First-principles data

- Pb$_3$Si$_5$ [#38], on the lattice of Sn3Si5: r2SCAN average DOS within approximately ±0.2 eV of the Fermi level 0.179 states/eV per atom
- NbTi [#141]: PBEsol average DOS within approximately ±0.2 eV of the Fermi level 1.679 states/eV per atom